We ran PBEsol+DMFT on Pd₅Ge (space group C2/m) and found that its computed E_gap is 0.0 eV.
When Bi₃SbV₄O₁₆ (space group P2) (+1.6% biaxial strain in the (100) plane) is calculated with revM06, the computed Eg (direct) is 4.885 eV.
We ran PBEsol on B₂Al₄Sb₃As₃ (space group P3m1) and found that its enthalpy of formation is 0.0 eV per atom.
We ran PET-OMat-S (machine-learned potential) on TaCu₅ (space group P-62m) and found that its shear modulus (VRH average) is 57.93 GPa, its aggregate Young's modulus Y (VRH) is 154.5 GPa, its C11 is 257.5 GPa, its C12 is 131.5 GPa, its C13 is 90.42 GPa and its C33 is 253.3 GPa.
We ran WC on K₆AsBi (space group P-6m2) (-0.5% biaxial strain in the (10-10) plane) and found that its E(ε) − E(0) is 0.170 meV/atom and its average in-plane stress (tensile positive) is -0.139 GPa.
We ran optB86b-vdW on tetragonal CsPbBr₃ (-1.2% biaxial strain in the (001) plane) and found that its computed E_gap is 1.8 eV.
When Ag₇Al (space group Fmmm) (+4.5% shear strain between [010] and [100]) is calculated with optB88-vdW, the density of states within about 0.2 eV of the Fermi energy is 0.279 states/eV per atom.
We ran MS-PBEl on Ca₂RuSbO₆ (space group C2/m) (on the lattice of Ca2RuBiO6) and found that its net magnetic moment μ is 0.1 μ_B/atom.
We ran PBEsol on CsCuTlBi (space group R3m) and found that its computed E_gap is 0.0 eV.
We ran r²SCAN+D3(BJ) on TiRuSi (space group Pnma) (remark: doubtful: the average over energy may be far from the value at the Fermi level itself, and can even change the other way) and found that its density of states within about 0.4 eV of the Fermi energy is 0.435 states/eV per atom.
When Ca₂Ir₄InGe₃ (space group P-4m2) is calculated with OFR2, the density of states within about 0.2 eV of the Fermi energy is 0.431 states/eV per atom.
We ran WC on Hf2SnGeO8 (space group Pmmm) (remark: doubtful: it includes the strain energy of another functional's geometry) and found that its enthalpy of formation is -2.6 eV per atom.
We ran HSE12 on SrGe₂Te₃ (space group P-3m1) and found that its computed Eg (direct) is 1.746 eV, its directional harmonic mean hole mass ⟨1/mh*⟩⁻¹ is 0.499 m₀, its shear modulus (VRH average) is 32.69 GPa, its aggregate Young's modulus Y (VRH) is 79.27 GPa, its C11 is 85.04 GPa and its C12 is 16.60 GPa.
We ran PBEsol on YMnRh2 (space group P4/mmm) and found that its net magnetic moment μ is 1.1 μ_B/atom.
We ran optB88-vdW on KZnBi (space group P4/nmm) (remark: without LO-TO splitting) and found that its maximum zone-center phonon frequency (no LO-TO splitting) is 134 cm^-1.
When SrLaRu₂Ge₂ (space group P4mm) (+4.5% shear strain between [100] and [001]) is calculated with HISS, the density of states within about 0.2 eV of the Fermi energy is 0.537 states/eV per atom, the E(ε) − E(0) is 4.092 meV/atom and the shear stress is 1.269 GPa.
When CdSb₂S₄ (space group R-3m) is calculated with rSCAN (remark: doubtful: it includes the strain energy of another functional's geometry), the enthalpy of formation is -0.4 eV per atom.
When Hg₂SeS (space group P-4m2) is calculated with rSCAN, the enthalpy of formation is -0.3 eV per atom.
When delafossite AgAlO₂ (space group R-3m) is calculated with HSE06+BSE, the 50th-percentile optical transition energy is 5.319 eV.
We ran revPBE0 on BeHg₂SeTe₂ (space group Imm2) and found that its computed Eg (direct) is 1.451 eV.
We ran r2SCAN on MnBO₃ (space group R-3c) and found that its maximum spin magnetic moment on a single atom is 3.876 μB.
We ran LDA on Nb₂TiMo (space group P4/mmm) (+0.5% uniaxial strain along [001]) and found that its density of states within about 0.2 eV of the Fermi energy is 1.379 states/eV per atom and its mean carrier speed at the Fermi energy is 3.852 10⁵ m/s.
When PbHfN₂ (space group P4/nmm) is calculated with PET-OMat-S (machine-learned potential), the enthalpy of formation is -0.8 eV per atom.
We ran HSE06 on Mg2MoInO6 (space group R3) and found that its net magnetic moment μ is 0.1 μ_B/atom.
We ran MACE-MPA-0 (machine-learned potential) on NiSiS (space group Pca2₁) and found that its enthalpy of formation is -0.3 eV per atom.
When HgAlNO (space group Pmma) is calculated with TASK (remark: doubtful), the effective mass of electrons is 0.79 m₀.
We ran r²SCAN+D3(BJ) on C2N2O6S2 (space group C2/c) (at 1.5 GPa) and found that its lowest optical phonon frequency at Γ (imaginary shown as negative) is 61.01 cm^-1.
We ran PBEsol on LuCo₅ (space group P6/mmm) and found that its enthalpy of formation is -0.1 eV per atom.
When Rb2O8IBr (space group I-4m2) is calculated with PBEsol, the volume is 19 Å3/atom.
We ran HSE06 on CdSiN₂ (space group I-42d) (-2.4% biaxial strain in the (001) plane) and found that its unit-cell parameter a is 4.680 angstrom, its length of lattice vector c is 8.441 angstrom, its density ρ is 6.055 g/cm3, its average nearest-neighbour interatomic distance is 1.867 angstrom, its minimum first-shell distance around Cd is 2.246 angstrom and its largest Cd–ligand distance in the first coordination shell is 2.246 angstrom.
We ran PET-MAD-S 1.6 (machine-learned potential) on MgInB₄ (space group P6/mmm) (remark: doubtful: it relaxed to a cell whose proportions differ from the given one's by over 8%) and found that its volume is 11 Å3/atom.
We ran r2SCAN on Ti6Si2BC (space group C2/m) and found that its density ρ is 4.377 g/cm3, its average nearest-neighbour interatomic distance is 2.239 angstrom, its unit-cell parameter a is 10.33 angstrom, its cell length b is 3.225 angstrom, its length of lattice vector c is 8.342 angstrom and its conventional-cell β is 90.16 deg.